First-principles data

transition-state theory on r²SCAN+rVV10 run on methylated amorphous SiO₂ with 2.8 × 10¹⁴ Si-CH₃/cm² and 1.4 × 10¹⁴ OH/cm² (SiOCH model), reaction O-H* + HfCp2Cl2 → O-Hf(C5H5)2Cl* + HCl (HfCp2Cl2 = dichlorobis(cyclopentadienyl)hafnium), A = 1.45 nm², P = 10 Pa (remark: not checked against measurements; one patch of a glass that a learned potential made; the slab may have a lower form) finished: Arrhenius desorption energy E_des of the gaseous product, T = 250 °C = 0.37 eV, log10 of the product desorption prefactor in s⁻¹ (250 °C) = 15.3, log10 k_des (k_des in s⁻¹) for the gaseous product at 250 °C = 11.7
transition-state theory on optB88-vdW//r²SCAN+rVV10 run on a-Si₃N₄ with 4.3 F/nm² and 4.3 NH/nm², reaction Ru(tmm)(CO)3 → Ru(tmm)(CO)2* + CO (Ru(tmm)(CO)3 = tricarbonyl(trimethylenemethane)ruthenium), A = 1.16 nm², P = 10 Pa (remark: not checked against measurements; its edge-sharing tetrahedra may be unusually reactive; one patch of a glass that a learned potential made; the slab has a lower form; with estimated vibrations) finished: Arrhenius desorption energy E_des of the gaseous product, T = 250 °C = 0.19 eV, log10 k_des (k_des in s⁻¹) for the gaseous product at 250 °C = 11.5